First-principles data

r²SCAN predicts that Nb in the Σ5 (001) twist grain boundary of FCC Rh (1 solute atom per 0.72 nm²) (remark: only its sign was checked against measurements) has a solute-induced change in the work of separation per solute atom in the Rice-Wang model, lowest-energy site on either fracture surface (negative = embrittling) of -0.23 eV and a ΔW_sep (solute at its lowest-energy fracture-surface site) of -0.05 J m⁻².
RPBE predicts that bcc Mo Σ5 (001) twist grain boundary containing Zr (1 solute atom per 0.99 nm²) (remark: only its sign in r2SCAN was checked against measurements) has a Δ(2γ_int) per solute atom in the Rice-Wang model, solute in the as-cleaved position (negative = embrittling) of -0.46 eV.